Computed values

Al1 In1 N2 (R3m), -1.6% biaxial strain parallel to (10-10)
functional: PBEsol+D3
E(ε) − E(0): 6.239 meV per atom
mean in-plane normal stress in the tension-positive convention: -4.943 GPa

orthorhombic lanthanum scandate (Pnma), +1.2% [010] uniaxial strain
functional: r2SCAN
E(ε) − E(0): 1.207 meV per atom
applied uniaxial stress (σ > 0 for tension): 2.382 GPa

Al1 Ca1 Ga2 Zn1 (I-4m2), +3% biaxial strain parallel to (001)
functional: BLYP
remark: doubtful
E(ε) − E(0): 10.38 meV per atom

Ca2MgN2 (C2/m), -0.5% biaxial strain in the (001) plane
functional: LDA
E(ε) − E(0): 0.427 meV per atom
mean in-plane normal stress in the tension-positive convention: -0.823 GPa

HgZnSSe (P3m1), +1% biaxial strain in the (0001) plane
functional: Stillinger-Weber (force field)
E(ε) − E(0): 1.665 meV per atom
mean in-plane normal stress in the tension-positive convention: 1.130 GPa

Cd1 Mg1 O2 (R-3m), +1% biaxial strain parallel to (0001)
functional: LDA
E(ε) − E(0): 2.011 meV per atom
mean in-plane normal stress in the tension-positive convention: 2.926 GPa

tantalum phosphide (I41md), +0.8% biaxial strain parallel to (001)
functional: vdW-DF2
E(ε) − E(0): 2.202 meV per atom
mean in-plane normal stress in the tension-positive convention: 2.487 GPa

C3 N6 Y2 (C2/m), -4.5% biaxial strain in (001), no Poisson relaxation
functional: PET-OMAD-S (machine-learned potential)
E(ε) − E(0): 33.73 meV per atom
mean in-plane normal stress in the tension-positive convention: -10.59 GPa

Bi3 O4 Se2 Y1 (Amm2), -0.5% biaxial strain parallel to (001)
functional: PET-MAD-S 1.6 (machine-learned potential)
E(ε) − E(0): 0.614 meV per atom
mean in-plane normal stress in the tension-positive convention: -1.079 GPa

Ba2 Pb1 S1 Se3 Sn1 (Pm), uniaxial [001] strain of +2%, laterally clamped
functional: PBEsol
E(ε) − E(0): 1.714 meV per atom
applied uniaxial stress (σ > 0 for tension): 0.851 GPa

Pt2 S1 Se1 (Fmmm), -0.75% [100] uniaxial strain
functional: OFR2
E(ε) − E(0): 0.508 meV per atom
applied uniaxial stress (σ > 0 for tension): -0.989 GPa

F1 H2 K2 Rb1 (I4/mmm), +1.5% biaxial strain in (001), no Poisson relaxation
functional: PET-MAD-S 1.6 (machine-learned potential)
E(ε) − E(0): 1.556 meV per atom
mean in-plane normal stress in the tension-positive convention: 0.719 GPa

Al1 Ba1 Ga1 Se4 (P4/nbm), -0.75% biaxial strain parallel to (001)
functional: r2SCAN
E(ε) − E(0): 0.623 meV per atom
mean in-plane normal stress in the tension-positive convention: -0.461 GPa

Al7 Ga1 N8 (Cmmm), -2% biaxial strain parallel to (001)
functional: r2SCAN
E(ε) − E(0): 15.81 meV per atom
mean in-plane normal stress in the tension-positive convention: -15.29 GPa

CaBi2O6 (P-31m), +0.5% biaxial strain in the (0001) plane
functional: MACE-MPA-0 (machine-learned potential)
E(ε) − E(0): 0.544 meV per atom
mean in-plane normal stress in the tension-positive convention: 1.123 GPa

GeSi5 (I-4m2), -2.4% uniaxial strain along [001]
functional: r2SCAN
E(ε) − E(0): 4.809 meV per atom
applied uniaxial stress (σ > 0 for tension): -3.038 GPa